{"compound": "ZnInAlS4", "space_group": "I-4, tetragonal", "method": "HSE06 hybrid DFT", "remark": "with a line 94% as strong at 314 cm⁻¹", "position of the strongest IR peak (HSE06) [1/cm]": 449}
{"compound": "marokite (CaMn2O4)", "method": "HSE06 hybrid DFT", "remark": "with a line 98% as strong at 562 cm⁻¹", "position of the strongest IR peak (HSE06) [1/cm]": 465}
{"compound": "Cd5Te4S", "space_group": "R3m, rhombohedral", "method": "HSE06 hybrid DFT", "remark": "with a line 85% as strong at 142 cm⁻¹", "position of the strongest IR peak (HSE06) [1/cm]": 166}
{"compound": "CaFeSi2O6", "space_group": "C2/c, monoclinic", "method": "HSE06 hybrid DFT", "remark": "with a line 86% as strong at 1036 cm⁻¹", "position of the strongest IR peak (HSE06) [1/cm]": 873}